Simulation summary

Q: What does harmonic transition-state theory on optB88-vdW//rev-vdW-DF2 give for the reaction Ru(EtCp)* → Ru(cyclo[C(CH2CH3)CCHCHCH])* + H* on Ru(10-15) (remark: the same calculation in rev-vdW-DF2 missed its lab check on barriers; the barrier may be far too high, as the path may not begin at the reactant's lowest pose)?
A: The log10 k_fwd (s⁻¹) at 200 °C is 2.8, the log10 k_fwd (s⁻¹) at 300 °C is 4.7, the log10 k_fwd (s⁻¹) at 400 °C is 6.0 and the base-10 logarithm of the per-site reverse rate constant in s⁻¹ at 300 °C and unit coverages is 4.8.

Task: estimate the harmonic transition-state theory on r²SCAN+rVV10//rev-vdW-DF2 result for the splitting of adsorbed O2 into 2 adsorbed oxygen atoms on the rhodium (111) surface carrying 1.9 cyclopentadienyl groups per square nanometer (lateral cell area: 1.57 nm²) (remark: the same calculation in rev-vdW-DF2 missed its lab check on clean surfaces' barriers; the slab's lower magnetic state isn't used).
Answer: log10 k_fwd (s⁻¹) at 200 °C 11.7, log10 k_fwd (s⁻¹) at 300 °C 11.9, log10 k_fwd (s⁻¹) at 400 °C 12.1 and base-10 logarithm of the per-site reverse rate constant in s⁻¹ at 300 °C and unit coverages -11.6

Task: estimate the harmonic transition-state theory on r²SCAN+rVV10//rev-vdW-DF2 result for the reaction MoH2(cyclo[C(CHCH3)CHCHCHCH])(EtCp)* → MoH2(EtCp)* + cyclo[C(CHCH3)CHCHCHCH]* on Mo(110) (remark: the same calculation in rev-vdW-DF2 missed its lab check on barriers).
Answer: log10 k_fwd (s⁻¹) at 200 °C 10.2, log10 k_fwd (s⁻¹) at 300 °C 10.7, log10 k_fwd (s⁻¹) at 400 °C 11.1 and base-10 logarithm of the per-site reverse rate constant in s⁻¹ at 300 °C and unit coverages 7.3

Q: What does harmonic transition-state theory on RPBE//rev-vdW-DF2 give for H2* → 2 H* on I-precovered Ir(111) (6.8 I/nm²) (lateral cell area: 1.03 nm²) (remark: an adsorbed state may be short-lived; getting through the layer probably has a higher barrier; no saddle was found on the path)?
A: The log10 k_fwd (s⁻¹) at 200 °C is 5.8, the log10 k_fwd (s⁻¹) at 300 °C is 6.7 and the log10 k_fwd (s⁻¹) at 400 °C is 7.3.

Task: estimate the harmonic transition-state theory on rev-vdW-DF2 result for the reaction Cu(cod)* → Cu* + cod* on Cu(111) (cod: 1,5-cyclooctadiene) (remark: this method missed its lab check on barriers).
Answer: log10 k_fwd (s⁻¹) at 200 °C 3.9, log10 k_fwd (s⁻¹) at 300 °C 5.5, log10 k_fwd (s⁻¹) at 400 °C 6.7 and base-10 logarithm of the per-site reverse rate constant in s⁻¹ at 300 °C and unit coverages 12.0

Task: estimate the harmonic transition-state theory on rev-vdW-DF2 result for the elementary step cyclo[CCCH2CHCHCHCHCH]* → cyclo[CCCH2CCHCHCHCH]* + H* on the Al/Ir-terminated IrAl(110) surface (remark: this method missed its lab check on barriers).
Answer: log10 k_fwd (s⁻¹) at 200 °C 0.1, log10 k_fwd (s⁻¹) at 300 °C 2.4, log10 k_fwd (s⁻¹) at 400 °C 4.0 and base-10 logarithm of the per-site reverse rate constant in s⁻¹ at 300 °C and unit coverages 6.8

Q: What does harmonic transition-state theory on rev-vdW-DF2 give for the reaction Ru(dmbd)(CO)3* → Ru(CH3C(CH)C(CH2)CH3)(CO)3* + H* on Ru/Si-terminated CsCl-type RuSi(110) precovered with 1.2 dmbd per nm² (1.7 nm² cell, dmbd: 2,3-dimethylbutadiene) (remark: this method missed its lab check on clean surfaces' barriers; may be too fast, as any rise to the separated fragments isn't counted)?
A: The log10 k_fwd (s⁻¹) at 200 °C is 2.4, the log10 k_fwd (s⁻¹) at 300 °C is 4.2, the log10 k_fwd (s⁻¹) at 400 °C is 5.5 and the log10 of the reactive sticking probability at 300 °C, assuming no blocking by the layer is -7.3.

Q: What does harmonic transition-state theory on RPBE//rev-vdW-DF2 give for the reaction SiF3N(CH3)2* → N(CH3)2* + SiF3* on Co/Si-terminated CoSi(100) (remark: the saddle is mainly another motion than the bond's breaking; the reactant is unbound in this method, so this means little)?
A: The log10 k_fwd (s⁻¹) at 200 °C is 5.4, the log10 k_fwd (s⁻¹) at 300 °C is 6.6 and the log10 k_fwd (s⁻¹) at 400 °C is 7.4.

Q: What does harmonic transition-state theory on rev-vdW-DF2 give for CH3CCH(ads) → CH2CCH(ads) + H(ads) on hexagonal MoSi2(10-11) (Si termination) (remark: this method missed its lab check on barriers)?
A: The log10 k_fwd (s⁻¹) at 200 °C is 7.6, the log10 k_fwd (s⁻¹) at 300 °C is 8.5, the log10 k_fwd (s⁻¹) at 400 °C is 9.1, the base-10 logarithm of the per-site reverse rate constant in s⁻¹ at 300 °C and unit coverages is 7.3 and the log10 of the reactive uptake coefficient per gas-surface collision at T = 300 °C is 0.0.

Task: estimate the harmonic transition-state theory on optB88-vdW//rev-vdW-DF2 result for dissociation of adsorbed SiH3F into SiH3* and F* on Si-terminated CoSi2(111) (remark: the same calculation in rev-vdW-DF2 missed its lab check on barriers).
Answer: log10 k_fwd (s⁻¹) at 200 °C 3.2, log10 k_fwd (s⁻¹) at 300 °C 4.7, log10 k_fwd (s⁻¹) at 400 °C 5.8, base-10 logarithm of the per-site reverse rate constant in s⁻¹ at 300 °C and unit coverages 1.3 and log10 of the reactive uptake coefficient per gas-surface collision at T = 300 °C -7.6

Q: What does harmonic transition-state theory on rev-vdW-DF2 give for the reaction cyclo[CH(SiI3)CHCHCHCH]* → cyclo[CH(SiI2)CHCHCHCH]* + I* on Si-terminated C49-TiSi2(021) (axes a < c < b) (remark: this method missed its lab check on barriers)?
A: The log10 k_fwd (s⁻¹) at 200 °C is 8.2, the log10 k_fwd (s⁻¹) at 300 °C is 9.0, the log10 k_fwd (s⁻¹) at 400 °C is 9.6, the base-10 logarithm of the per-site reverse rate constant in s⁻¹ at 300 °C and unit coverages is -0.3 and the log10 of the reactive uptake coefficient per gas-surface collision at T = 300 °C is -0.1.

Q: What does harmonic transition-state theory on rev-vdW-DF2 give for the formation of surface-bound ethylcyclopentadienyl and SiCl3 from adsorbed cyclo[C(CH2CH3)(SiCl3)CHCHCHCH] on the Si termination of NiSi2(111) (remark: this method missed its lab check on barriers)?
A: The log10 k_fwd (s⁻¹) at 200 °C is -0.3, the log10 k_fwd (s⁻¹) at 300 °C is 2.4, the log10 k_fwd (s⁻¹) at 400 °C is 4.3, the base-10 logarithm of the per-site reverse rate constant in s⁻¹ at 300 °C and unit coverages is -7.0 and the log10 of the reactive uptake coefficient per gas-surface collision at T = 300 °C is -9.0.

Task: estimate the harmonic transition-state theory on rev-vdW-DF2 result for the reaction Mo(NH2)Br* → Mo(NH)Br* + H* on Mo/N-terminated β-Mo2N(001) (remark: this method missed its lab check on barriers; the program warned about an electronic state).
Answer: log10 k_fwd (s⁻¹) at 200 °C 2.9, log10 k_fwd (s⁻¹) at 300 °C 4.8 and log10 k_fwd (s⁻¹) at 400 °C 6.1

Q: What does harmonic transition-state theory on rev-vdW-DF2 give for the rearrangement of Ti(NH2)F4* into Ti(HF)(NH)F3* on the N/Ti termination of TiN(100) (remark: this method missed its lab check on barriers; no saddle, and the path may rise further)?
A: The log10 k_fwd (s⁻¹) at 200 °C is -3.4, the log10 k_fwd (s⁻¹) at 300 °C is -0.6, the log10 k_fwd (s⁻¹) at 400 °C is 1.4 and the log10 of the reverse rate constant in s⁻¹ at 300 °C is 12.8.

Q: What does harmonic transition-state theory on RPBE//rev-vdW-DF2 give for SiH3N(C(CH3)(NCH3))(CH3)* → Me-amd* + SiH3* on the Ni/Si-terminated NiSi(111) surface (Me-amd: N,N'-dimethylacetamidinate) (remark: it probably has a faster way to split)?
A: The log10 k_fwd (s⁻¹) at 200 °C is 6.4, the log10 k_fwd (s⁻¹) at 300 °C is 7.7, the log10 k_fwd (s⁻¹) at 400 °C is 8.5, the base-10 logarithm of the per-site reverse rate constant in s⁻¹ at 300 °C and unit coverages is -3.0 and the log10 of the reactive uptake coefficient per gas-surface collision at T = 300 °C is -10.4.

Task: estimate the harmonic transition-state theory on optB88-vdW//rev-vdW-DF2 result for *CH3N(C)CH2CH(CH2)O → *CH3N(C)CH2CHCH2 + *O over Ni(111) (remark: the same calculation in rev-vdW-DF2 missed its lab check on barriers).
Answer: log10 k_fwd (s⁻¹) at 200 °C 9.1, log10 k_fwd (s⁻¹) at 300 °C 9.8, log10 k_fwd (s⁻¹) at 400 °C 10.3 and base-10 logarithm of the per-site reverse rate constant in s⁻¹ at 300 °C and unit coverages 3.4

Q: What does harmonic transition-state theory on RPBE//rev-vdW-DF2 give for CH3Cl(ads) → CH3(ads) + Cl(ads) on TiSi(210) (Si termination, b < c < a setting)?
A: The log10 k_fwd (s⁻¹) at 200 °C is 1.9, the log10 k_fwd (s⁻¹) at 300 °C is 3.8, the log10 k_fwd (s⁻¹) at 400 °C is 5.2, the base-10 logarithm of the per-site reverse rate constant in s⁻¹ at 300 °C and unit coverages is -4.2 and the log10 of the reactive uptake coefficient per gas-surface collision at T = 300 °C is -10.6.

Q: What does harmonic transition-state theory on RPBE//rev-vdW-DF2 give for dissociation of adsorbed CH3NH2 into CH2NH2* and H* on Si-terminated TaSi2(10-12)?
A: The log10 k_fwd (s⁻¹) at 200 °C is -3.6, the log10 k_fwd (s⁻¹) at 300 °C is -0.9, the log10 k_fwd (s⁻¹) at 400 °C is 1.1, the base-10 logarithm of the per-site reverse rate constant in s⁻¹ at 300 °C and unit coverages is -0.9 and the log10 of the reactive uptake coefficient per gas-surface collision at T = 300 °C is -14.8.

Task: estimate the harmonic transition-state theory on RPBE//rev-vdW-DF2 result for the elementary step CH2C* → CH2* + C* on Mo5Si3(110) with Si termination (remark: the barrier may be too low, as DFT didn't follow the whole path).
Answer: log10 k_fwd (s⁻¹) at 200 °C -5.6, log10 k_fwd (s⁻¹) at 300 °C -2.3, log10 k_fwd (s⁻¹) at 400 °C -0.1 and base-10 logarithm of the per-site reverse rate constant in s⁻¹ at 300 °C and unit coverages 4.2

Task: estimate the harmonic transition-state theory on rev-vdW-DF2 result for the reaction SiCl* + H* → HCl* + Si* on Si-terminated Mo3Si(110) (remark: this method missed its lab check on barriers; only an estimate, as no saddle converged).
Answer: log₁₀(k1/s⁻¹), forward step, per site with θ = 1 for each adsorbed reactant, T = 200 °C 2.9, log₁₀(k1/s⁻¹), forward step, per site with θ = 1 for each adsorbed reactant, T = 300 °C 4.9, log₁₀(k1/s⁻¹), forward step, per site with θ = 1 for each adsorbed reactant, T = 400 °C 6.2 and base-10 logarithm of the per-site reverse rate constant in s⁻¹ at 300 °C and unit coverages 9.9

Task: estimate the harmonic transition-state theory on r²SCAN+rVV10//rev-vdW-DF2 result for the reaction Al(Me-amd)Cl2* → AlCl2* + Me-amd* on Al-terminated RuAl(100) (Me-amd: N,N'-dimethylacetamidinate) (remark: the same calculation in rev-vdW-DF2 missed its lab check on barriers).
Answer: log10 k_fwd (s⁻¹) at 200 °C -4.2, log10 k_fwd (s⁻¹) at 300 °C -1.0, log10 k_fwd (s⁻¹) at 400 °C 1.3, base-10 logarithm of the per-site reverse rate constant in s⁻¹ at 300 °C and unit coverages 2.9 and log10 of the reactive uptake coefficient per gas-surface collision at T = 300 °C -0.5

Q: What does harmonic transition-state theory on r²SCAN+rVV10//rev-vdW-DF2 give for TaF5* + H* → TaF4* + HF* on the N-terminated ε-TaN(10-11) surface (remark: the same calculation in rev-vdW-DF2 missed its lab check on barriers; a lower path, on which other bonds change too, may exist; only an estimate, as no saddle converged; a reactant or product has no intact minimum)?
A: The log₁₀(k1/s⁻¹), forward step, per site with θ = 1 for each adsorbed reactant, T = 200 °C is -18.8, the log₁₀(k1/s⁻¹), forward step, per site with θ = 1 for each adsorbed reactant, T = 300 °C is -13.1 and the log₁₀(k1/s⁻¹), forward step, per site with θ = 1 for each adsorbed reactant, T = 400 °C is -9.1.

Q: What does harmonic transition-state theory on r²SCAN+rVV10//rev-vdW-DF2 give for SiN_ads → N_ads + Si_ads on NiAl(110), Al/Ni-terminated (remark: the same calculation in rev-vdW-DF2 missed its lab check on barriers)?
A: The log10 k_fwd (s⁻¹) at 200 °C is 2.0, the log10 k_fwd (s⁻¹) at 300 °C is 3.9, the log10 k_fwd (s⁻¹) at 400 °C is 5.3 and the base-10 logarithm of the per-site reverse rate constant in s⁻¹ at 300 °C and unit coverages is 6.6.

Task: estimate the harmonic transition-state theory on rev-vdW-DF2 result for *SiH3Br → *SiH2Br + *H over W(110) (remark: this method missed its lab check on barriers; it probably has a faster way to split).
Answer: log10 k_fwd (s⁻¹) at 200 °C 12.9, log10 k_fwd (s⁻¹) at 300 °C 12.9, log10 k_fwd (s⁻¹) at 400 °C 13.0, base-10 logarithm of the per-site reverse rate constant in s⁻¹ at 300 °C and unit coverages 9.4 and log10 of the reactive uptake coefficient per gas-surface collision at T = 300 °C 0.0